Simulation summary

We ran DFT-PBE on anatase-type ZrO2 and found that its lattice constant a is 4.021 Å, its lattice constant c is 10.72 Å, its density is 4.720 g/cm³, its mean distance to the nearest neighbour is 2.077 Å and its shortest distance between two atoms is 2.077 Å. When ZrO2 (phase not stated) is measured, the density is 6.1 g/cm³ (ceramic, hot isostatically pressed). We ran WC on Ca(Y) in hexagonal La3Y [P6_3/mmc, No. 194] (1 out of 6) (remark: doubtful: it includes the strain energy of another functional's geometry) and found that its substitution energy is 0.11 eV. We ran PBE+D3(BJ) on a (11-20)-oriented surface of trigonal Si2CGe [P3m1, No. 156] (8.6 Å slab) and found that its work function is 4.55 eV. We ran MACE-MPA-0 (machine-learned potential) on monoclinic VW2Si6 [C2/m, No. 12] and found that its lowest optical phonon at the zone centre (negative if imaginary) is 136.7 cm⁻¹. When a (010)-oriented surface of orthorhombic Fe3CoPdNi [Amm2, No. 38] (7.3 Å slab) is calculated with DFT-PBEsol, the density of states within about 0.2 eV of the Fermi level is 1.034 states/eV per atom, the spin polarisation near the Fermi level is -69.74 % and the largest spin moment on one atom is 2.936 μB. When rhombohedral Hf2Ti3CN4 [R3m, No. 160] is calculated with DFT-r2SCAN, the lattice constant a is 3.109 Å and the lattice constant c is 37.72 Å. When a (110)-oriented surface of cubic Al2Ru [Fm-3m, No. 225] (12.2 Å slab) is calculated with DFT-PBE, the density of states within about 0.2 eV of the Fermi level is 0.431 states/eV per atom. When a (010)-oriented surface of orthorhombic ZrNiSi2 [Pmn2_1, No. 31] (11.3 Å slab) is calculated with DFT-PBEsol, the computed band gap is 0.00 eV. We ran DFT-PBE on Ge(Al) (3-fold site) in rhombohedral Al2CS [R3m, No. 160] (x_Ge = 12.5%) and found that its lattice constant a is 3.434 Å, its lattice constant c is 18.41 Å, its mean distance from the doped site to its 3 nearest neighbours is 2.003 Å and its change in volume per atom is -0.271 %. When the (010) surface of ZrGa2 [Cmmm] (6.5 Å film) is calculated with DFT-PBEsol, the computed band gap is 0.00 eV. When a (110) film of Ni (approximately 9 Å thick, with Co on the outermost Ni sites) is calculated with DFT-PBEsol, the density of states within about 0.2 eV of the Fermi level is 1.514 states/eV per atom, the spin polarisation near the Fermi level is -77.59 % and the largest spin moment on one atom is 1.951 μB. When a (110)-oriented surface of tetragonal Ca3CdO4 [P4/mmm, No. 123] (4.8 Å slab) is calculated with DFT-PBE, the ionization potential is 3.71 eV.